Calculated properties

According to WC, Hg4MgSe2Te3 (I-4m2, #119) has a cell volume per atom of 30.9 Å³/atom. According to PET-OMat-S (machine-learned potential), MgB2C2 (Pnnm) has a cell volume per atom of 9.3 Å³/atom.